First-principles data

hexagonal La₂O₃, fluorine substitutional on oxygen complexed with a zirconium substitutional on lanthanum, 0 charge state, on the 6-fold coordinated O site (O–La = 2.73 Å) by r2SCAN (remark: such values missed their lab check, which had only other elements) → initial-state La 3d core-level binding energy shift relative to the pristine crystal for an atom 3.0 Å from the defect center 0.14 eV, initial-state La 3d BE shift vs. pristine bulk (one atom at 3.1 Å from the defect center, lower-valued of 2 distinct environments there) -0.07 eV, initial-state ΔEB(La 3d) w.r.t. perfect crystal (one atom at r = 3.1 Å from defect center, higher-valued of 2 site types at this r) 0.19 eV, initial-state La 3d core-level binding energy shift relative to the pristine crystal for an atom 3.3 Å from the defect center 0.05 eV, initial-state La 3d BE shift vs. pristine bulk (one atom at 4.3 Å from the defect center, lower-valued of 2 distinct environments there) -0.16 eV, initial-state ΔEB(La 3d) w.r.t. perfect crystal (one atom at r = 4.3 Å from defect center, higher-valued of 2 site types at this r) -0.03 eV
rhombohedral perovskite LaAlO₃, antimony substitutional on aluminum, charge state +2 by r2SCAN (remark: such values missed their lab check, which had only other elements) → initial-state La 3d core-level binding-energy shift relative to the perfect crystal, averaged over 8 atoms 3.4 Å from the defect center 0.25 eV, initial-state Al 2p core-level binding-energy shift relative to the perfect crystal, averaged over 3 atoms 3.8 Å from the defect center 0.30 eV